First-principles data

An O atom (neighbours Ga at 1.91 Å (which has 5 O), Zn at 2.01 Å (4 O), In at 2.18 Å (6 O); 2.69 Å from the defect) at an O vacancy with one H 2.7 Å away (charge 0; as H on metal; the missing O was bonded to 1 In, 1 Ga and 1 Zn; the metals nearest to the vacant site are In at 2.0 Å, Zn at 2.1 Å, Zn at 2.3 Å, Zn at 3.1 Å and In at 3.2 Å) in amorphous InGaZnO4 was studied in r2SCAN meta-GGA (remark: a learned potential made the glass; the structure isn't a minimum in HSE06; it may ionize in a larger cell; this form is never the stable one in HSE06), where its integrated s spin density within the atom's PAW sphere equals 0.010 electrons and its p spin population ρ_p inside the atom's PAW sphere equals 0.038 electrons.